First-principles data

Rb3YTa2O8 (P-3m1)
functional: r2SCAN
energy separation ΔE to the next valence band: 0.00 eV

ordered Ba0.25Sr0.75Cl2 (Pm-3m, No. 221)
functional: r2SCAN+rVV10
energy separation ΔE to the next valence band: 0.00 eV

C5H5O4Cl (P-1, No. 2)
functional: r2SCAN+rVV10
energy separation ΔE to the next valence band: 0.22 eV

Cd3AsI2Cl (Pm)
functional: r2SCAN+rVV10
energy separation ΔE to the next valence band: 0.18 eV

Li2MgPdF6 (P1)
functional: r2SCAN
energy separation ΔE to the next valence band: 0.45 eV

Cs4HCl2F (P2/m)
functional: r2SCAN+rVV10
energy separation ΔE to the next valence band: 1.96 eV

cesium lead vanadium sulfide (CsPbVS4) (P2_1/m, No. 11)
functional: r2SCAN+rVV10
energy separation ΔE to the next valence band: 0.00 eV

barium strontium bismuth sulfide (Ba2Sr2Bi2S) (I4/mmm, No. 139)
functional: r2SCAN+rVV10
energy separation ΔE to the next valence band: 0.03 eV

AgIr(SO4)2 (C2/m)
functional: r2SCAN
energy separation ΔE to the next valence band: 0.29 eV

cesium barium tantalum oxide (Cs2BaTa2O7) (I4/mmm, No. 139)
functional: r2SCAN
energy separation ΔE to the next valence band: 0.00 eV

ZrIrBi (F-43m)
functional: r2SCAN
energy separation ΔE to the next valence band: 0.00 eV

Sr2TeAt2 (P-3m1, No. 164)
functional: r2SCAN+rVV10
energy separation ΔE to the next valence band: 0.02 eV

Rb2Hg2PdCl8 (C2/m)
functional: r2SCAN+rVV10
energy separation ΔE to the next valence band: 0.05 eV

indium bromide (InBr) (Cmcm, No. 63)
functional: r2SCAN+rVV10
energy separation ΔE to the next valence band: 1.46 eV

indium selenide (InSe3) (P1, No. 1)
functional: r2SCAN+rVV10
energy separation ΔE to the next valence band: 0.23 eV

thallium copper cobalt oxide (TlCu3Co4O12) (Im-3, No. 204)
functional: r2SCAN+U
energy separation ΔE to the next valence band: 0.00 eV